Calculations on ZrTiGe2O8 (Immm) (at 5 GPa) with r2SCAN+SOC yield an average volume per atom of 10.3 Å³/atom.

Calculations on Hf3S3SeTe2 (P31m) with rVV10 yield a formation energy per atom of -1.30 eV per atom.

With GGA-PBEsol, we obtain for ordered Mo0.25W0.75 (Immm) ((010) biaxial strain, ε_∥ = +2%, ε_⊥ = 0) (remark: without LO-TO splitting) a highest optical phonon frequency at Γ of 233 cm⁻¹.

Calculations on BiSb3P4S4 (P1) with r2SCAN+D3(BJ) yield a min. optical phonon freq. at Γ (imag. as negative) of 33.62 cm⁻¹.

With HSE, we obtain for LiNbO3-type ZnGeO3 (R3c) (+5.4% shear strain between [1-100] and [11-20]) a computed E_gap of 3.60 eV.

With SevenNet-l3i5 (machine-learned potential), we obtain for Cd2Mn2SSe3 (R3m) (remark: not the ground state) a formation energy per atom of -0.44 eV per atom.

Calculations on Zn6SSeTe4 (P3m1) with r²SCAN yield a min. optical phonon freq. at Γ (imag. as negative) of 28.25 cm⁻¹, a mean phonon thermal conductivity κ_ph at a temperature of 300 K of 6.989 W m⁻¹ K⁻¹, a κ_L perpendicular to c at 300 K of 7.596 W m⁻¹ K⁻¹ and an orientation-averaged phonon thermal conductivity at 300 K for isotopically pure material of 7.168 W m⁻¹ K⁻¹.

Calculations on PbSr4Te4Se (Cm) with SevenNet-l3i5 (machine-learned potential) yield a bulk modulus K of 32 GPa.

Calculations on AlAuSe2 (I-42d) (constrained to the AgAlSe2 lattice) with GW (G0W0@HSE06) yield a computed minimum direct energy gap of 1.343 eV.

Calculations on WScN3 (Pm) with GGA-PBEsol yield an aggregate shear-wave velocity V_S of 2.835 km s⁻¹ and a Debye temperature Θ_D from the average sound velocity of 398.9 K.

Calculations on V2CP2 (C2/m) with PBEsol+DMFT yield a largest long-lived d-shell local moment in the paramagnetic state of 0.088 μB, a highest instantaneous on-site magnetic moment of the d electrons of 1.768 μB and a quasiparticle mass renormalisation of 1.144.

Calculations on Ga3InPSb3 (P3m1) with HSE (remark: without LO-TO splitting) yield a highest optical phonon frequency at Γ of 321 cm⁻¹.